DFT results

[PBEsol] tetragonal Ge4Pt (P4/nbm, No. 125), (001) slab, thickness t = 9.7 Å: surface energy γ = 0.64 J/m2
[r2SCAN] trigonal CN2V2Zr (P3m1, No. 156), (11-20) slab, thickness t = 7.6 Å: surface energy γ = 2.26 J/m2
[PBEsol] wurtzite zinc(II) selenide (P63mc, No. 186), (11-20) slab, thickness t = 6.0 Å: surface energy γ = 0.39 J/m2 [observed: ZnSe (F-43m): surface energy 0.6 J/m² ((110) face, fracture energy, fracture experiments)]
[PET-MAD-S 1.6+D3(BJ) (machine-learned potential)] Zn3SSe2 (P3m1), (11-20) surface, 4.0 Å film: surface energy γ = 0.51 J/m2
[PBEsol] rhombohedral scandium aluminate (ScAlO3) (R3c, No. 161), (11-20) slab, thickness t = 10.2 Å (remark: doubtful: it includes the strain energy of another functional's geometry): surface energy γ = 1.82 J/m2
[RPBE] tetragonal SeTa2 (P4/nmm, No. 129), (100) slab, thickness t = 8.4 Å (remark: doubtful: it includes the strain energy of another functional's geometry): surface energy γ = 1.82 J/m2
[PBE] tetragonal NbSe8Ta (P422, No. 89), (100) slab, thickness t = 6.0 Å: surface energy γ = 0.05 J/m2
[LDA] omega-titanium, (10-10) slab, thickness t = 5.1 Å: surface energy γ = 2.45 J/m2 [observed: Ti (phase not stated): mean surface energy 1.7 J/m² (high temperature, printed temperature unit doubtful)]